DFT results

At the Boltzmann equation in PET-MAD, on a structure that the potential relaxed and DFT didn't level, NiTi₃C (#63) (temperature: 300) (remark: without scattering by electrons; metallic, and in good metals electrons carry most of the heat; the lattice part leaves out scattering by electrons, so may be too high) shows a κ_ph,b (300 K, MLIP + BTE) of 8.52 W/m-K and a c-axis lattice thermal conductivity at 300 K from the Boltzmann transport equation with a machine-learned potential of 13.16 W/m-K.
At the Boltzmann equation in PET-MAD, on a structure that the potential relaxed and DFT didn't level, InNi₂Sc₆ (#71) (temperature: 300) (remark: without scattering by electrons; metallic, and in good metals electrons carry most of the heat; the lattice part leaves out scattering by electrons, so may be too high) shows a κ_ph,b (300 K, MLIP + BTE) of 2.02 W/m-K and a c-axis lattice thermal conductivity at 300 K from the Boltzmann transport equation with a machine-learned potential of 1.73 W/m-K.
According to Boltzmann equation in PET-OMat, on a structure that the potential relaxed and DFT didn't, NiTi₂ (#227) (temperature: 300) (remark: without scattering by electrons or spins; metallic, and in good metals electrons carry most of the heat; the lattice part leaves out scattering by electrons, so may be too high) has a κ_ph,b (300 K, MLIP + BTE) of 2.01 W/m-K and a c-axis lattice thermal conductivity at 300 K from the Boltzmann transport equation with a machine-learned potential of 2.01 W/m-K.